DFT results

rhombohedral Ge13Sn (R3m) by LDA → calculated E_LUMO − E_HOMO 0.000 eV